Simulation summary

According to hybrid DFT (HSE06), gaspéite (NiCO3) (remark: not the ground state) has a net magnetic moment μ of 0.40 μB per atom.
At the DFT (r2SCAN) level, CoTiZrSi2 in I-4m2 shows a net magnetic moment μ of 0.32 μB per atom.
According to DFT-PBE, SnMn3 in P63/mmc has a net magnetic moment μ of 1.27 μB per atom.
According to DFT-PBE, Ni2CaO4 in I41/a has a net magnetic moment μ of 0.29 μB per atom.
According to DFT (LDA), AgFe3 in Pm-3m has a net magnetic moment μ of 1.88 μB per atom.
According to DFT (r2SCAN), Sm2O2Te in I4/mmm has a net magnetic moment μ of 2.00 μB per atom.
According to DFT (LDA), the (110) surface plane of Ni2CoMn in Pmmm (3.9 Å film) (remark: not the ground state; doubtful) has a net magnetic moment μ of 1.50 μB per atom.
At the DFT-PBEsol level, Fe3NiAu4 in P2/m shows a net magnetic moment μ of 1.12 μB per atom.
According to DFT-PBEsol, the (111) surface plane of L12 PtFe3 (6.4 Å film) has a net magnetic moment μ of 2.18 μB per atom.
According to DFT-PBE, HfMn2 in P63/mmc has a net magnetic moment μ of 0.31 μB per atom.
According to WC, the (001) surface plane of B20 MnSi (8.9 Å film) has a net magnetic moment μ of 0.76 μB per atom.
At the DFT-PBEsol level, the (110) surface plane of Heusler Co2MnSi in Fm-3m (7.9 Å film) shows a net magnetic moment μ of 1.10 μB per atom.